First-principles data

## Bi1 F6 Lu1 [Pmn2₁]
DD-r²SCANH with spin-orbit coupling results
E_g^dir − E_g (DD-r2SCANH): 0.25 eV

## Bi [C2]
r²SCAN+rVV10 results
calculated density: 9.83 g/cm³
signed distance to the hull of all other phases (positive above): 116 meV atom⁻¹
atomization energy per atom: 2.43 eV/atom
DOS(E_F): 0.34 per eV per atom
experimental value: Bi (A7, R-3m): density 9.8 g/cm³ (293 K); Bi (R-3m): cohesive energy 209.6 kJ/mol, or 2.172 eV per atom (enthalpy of atomisation)

## Nb1 O4 Sc1 [P2₁/c]
r²SCAN results
shear modulus: 101 GPa
modulus of elasticity in tension: 260 GPa

## CeOCl [P4/nmm]
r²SCAN+rVV10 results
formation energy from the elements: -3.47 eV/atom
experimental value: formation enthalpy -1004 kJ/mol (298 K)